Task: estimate the Boltzmann equation in the hybrid HSE06, with Mg's mass set to 112 result for Mg2Ga2Te5 (C2) (temperature: 300, grain: 50, mass of: Mg, mass: 112.0).
Answer: relative coherence contribution to the lattice thermal conductivity at 300 K (BTE, HSE06, mass of one element modified) 1.83 %, HSE06-BTE ratio of four-phonon to total scattering for heat-conducting modes at T = 300 K, with the mass of one atomic species altered 9.9 %, 50% heat accumulation mean free path Λ50 at 300 K from the Boltzmann transport equation (HSE06, mass substitution on one element) 94.6 nm, κ_lat(300 K) along the a axis from the BTE with HSE06 force constants and mass substitution on one element 3.60 W/(m·K), BTE-calculated LTC along the b axis at 300 K using the HSE06 hybrid functional with one element assigned a different mass 2.77 W/(m·K) and HSE06 phonon thermal conductivity in the c direction at 300 K from the Boltzmann transport equation with the mass of one atomic species changed 2.66 W/(m·K)